First-principles data

crystal; space group; functional; remark; result
TiTaMoRh; F-43m; DFT (PBEsol); doubtful: two programs disagree under PBEsol; phonon-limited resistivity at 300 K 13 μΩ cm
TaWSiC₃; P3m1; optB88-vdW; -; formation energy 0.1 eV/atom
NiPt₃Al₈; Pm3̄m; hybrid DFT (HSE06); -; theoretical band gap 0.0 eV
CsLiGeF6; P312; hybrid DFT (HSE06); -; theoretical smallest direct gap 8.535 eV